DFT results

Compound; Space group; System; Theory; Remark; Result
ScAsS4; I-4; -; r2SCAN meta-GGA; -; mean electron effective mass 1.00 electron masses
IrMo2Nb; Ama2; -; HSE06 hybrid DFT; -; computed band gap 0.0 eV
Pt4NiGa; Cmmm; -; OFR2; -; computed band gap 0.0 eV
SnSi6; C2/m; neutral vacant silicon site (Va_{Si}) (site 2 of 6), 42-atom simulation cell, Si-rich chemical potentials; r2SCAN meta-GGA; doubtful; formation energy 3.6 eV
BeBaPH; P3m1; substitutional boron on the beryllium site (B_{Be}), sublattice concentration 1/9; r2SCAN meta-GGA; -; "computed widest gap near the Fermi level 1.490 eV; computed gap between filled and empty levels 0.000 eV"
ZnPt3La4; Pmm2; neutral vacant platinum site (Va_{Pt}) (site 3 of 3), 32 atoms/cell; SOGGA; -; density of states within about 0.4 eV of the Fermi level 0.866 states/eV per atom
Sn3In5Au4; Fmm2; -; HSE06 hybrid DFT; -; density of states within about 0.4 eV of the Fermi level 0.298 states/eV per atom
Ga3InP2As2; Pmm2; substitutional lead on the indium site (Pb_{In}) (next to 2 As and 2 P), sublattice concentration 1/4; HSE06 hybrid DFT; -; "computed widest gap near the Fermi level 0.844 eV; computed gap between filled and empty levels 0.000 eV"
Sn2Ca6O (111); Fm-3m; 11.2 Å thick film; r2SCAN meta-GGA; -; work function 3.3 eV
PdRhAs (10-10); P-62m; 11.1 Å thick film; mBEEF; doubtful: it includes the strain energy of another functional's geometry; surface energy 1.3 J/m²
Ga3InS6; P1; -; PET-OMat-S+D3(BJ) (machine-learned potential); -; formation energy -0.7 eV per atom
PbAu2Y2; P4_2/mnm; substitutional tin on the lead site (Sn_{Pb}), sublattice concentration 1/8; r2SCAN meta-GGA; -; "lattice constant a 7.978 Å; lattice constant c 7.495 Å; mean distance from the doped site to its 14 nearest neighbours 3.423 Å; change in volume per atom -0.219 %"
Mo3V (110); Fm-3m; 4.4 Å thick film; r²SCAN+SOC; -; surface energy 3.0 J/m²
Cu5CoY6 (001); Immm; 14.4 Å thick film; HSE12; doubtful: it includes the strain energy of another functional's geometry; surface energy 1.1 J/m²
Rh6IrFe2 (001); C2/m; 19.3 Å thick film; EV93; -; net magnetic moment 0.7 μB per atom
Zn2RhTi3 (110); P4mm; 4.4 Å thick film; BLYP; -; work function 3.2 eV